compound & symmetry & case & theory & remark & result & measured \\
\hline
GaIn3PSb3 & Amm2, no. 38 & - & vdW-DF-cx & - & E_form 0.0 eV atom⁻¹ & - \\
Se4TaW & P-3m1, no. 164 & neutral vacancy on the Ta sublattice (VTa), 36-atom supercell, elemental reference states & rev-vdW-DF2 & - & formation energy E_f 4.2 eV & - \\
alpha-SnS & Pnma & sheet, 3 layers & r2SCAN & - & electron affinity (EA) 3.3 eV & SnS (Pnma): electron affinity 3.65 eV (single crystal, 300 K, XPS and IPES) \\
(010) AlGaN2 surface & Cm, no. 8 & film thickness 4.8 Å & PBE & - & surface formation energy 2.0 J/m2 & - \\
AlN4Sc2Y & Pmmm, no. 47 & O atom occupying a N lattice site (ON) (next to 2 Al and 4 Sc), 1/16 substitution & PBEsol & doubtful: it includes the strain energy of another functional's geometry & ΔE_sub -3.1 eV & - \\
CsKSiF6 & F-43m & - & PBEsol & - & average volume per atom 17 A^3/atom & - \\
TiAl2GaO6 & R3 & - & RPBE & - & net magnetic moment μ 0.1 μB/atom & - \\
CdCl2 & R-3m, no. 166 & 2D form, 1L & PBE & doubtful: it includes the strain energy of another functional's geometry & E_form -1.1 eV atom⁻¹ & - \\
S4SnTi & P2/m, no. 10 & 2D form, 2-layer slab & LDA & doubtful & average DOS within approximately ±0.2 eV of the Fermi level 0.169 states/eV per atom & - \\
(0001) MoW3 surface & R-3m, no. 166 & film thickness 3.7 Å & PBE & - & average DOS within approximately ±0.2 eV of the Fermi level 1.056 states/eV per atom & - \\
(100) Ge2W surface & I4/mmm, no. 139 & film thickness 6.7 Å & PBEsol & - & average DOS within approximately ±0.2 eV of the Fermi level 0.749 states/eV per atom & - \\
monoclinic GaInO3 & - & Zn atom occupying a Ga lattice site (ZnGa), 1/6 substitution & PBE & - & unit-cell edge length a 13.28 angstrom; length of lattice vector b 3.284 angstrom; unit-cell parameter c 6.076 angstrom; mean distance between the dopant and its 4 nearest neighbours 1.965 angstrom; ΔV/V (per-atom volumes) 0.917 % & - \\
O2S2Se2Sn3 & - & 2D form & PET-OMat-S (machine-learned potential) & - & ΔE_mix vs. isostructural 2D Sn3Se4S2 and 2D Sn3S2O4 16.75 meV/atom & - \\
W2MoN3 & P-6m2 & neutral Mo vacancy, under +2% of biaxial strain in the (0001) plane, 24-atom cell & r2SCAN+SOC & - & average DOS within approximately ±0.4 eV of the Fermi level 0.438 states/eV per atom & - \\
AgCl6Cs2Y & I4/mmm, no. 139 & Se atom occupying a Cl lattice site (SeCl), 1/18 substitution & PBEsol & - & total spin moment ms of the cell 1 μB; largest on-site spin moment 0.430 μB & - \\
CuNi & - & (101) slab, film thickness ~8 Å, {111}-oriented with respect to the parent cubic axes, Ru in place of the outermost Cu & LDA & - & average DOS within approximately ±0.2 eV of the Fermi level 1.487 states/eV per atom & - \\
GaSe & - & 2D form & LDA & - & electron affinity (EA) 4.0 eV & - \\
(010) GePd2Si surface & Pmc2_1, no. 26 & film thickness 6.2 Å & PBEsol & doubtful & WF 4.3 eV & - \\
GeSi4 & R-3m & neutral Si-on-Ge antisite, 30-atom cell, Ge-rich & PBE & - & formation energy E_f -0.1 eV & - \\
(11-20) CdHgSeTe surface & P3m1, no. 156 & film thickness 6.7 Å & PBEsol & - & surface formation energy 0.2 J/m2 & - \\
(010) C3Ta2V surface & Immm, no. 71 & film thickness 8.7 Å & PET-OMAD-S (machine-learned potential) & - & surface formation energy 1.5 J/m2 & - \\
Hg4ZnTe5 & Imm2 & (100) surface, 4.5 Å film & optB88-vdW & - & electron affinity (EA) 3.3 eV & - \\
As3In4P & Pmm2, no. 25 & - & GFN1-xTB (tight binding) & - & bulk modulus K 56 GPa & - \\
SnSi2CGe2 & P3m1 & P substituting for C, 1 in 4 & r2SCAN+D3(BJ) & doubtful: it includes the strain energy of another functional's geometry & ΔE_sub -1.1 eV & - \\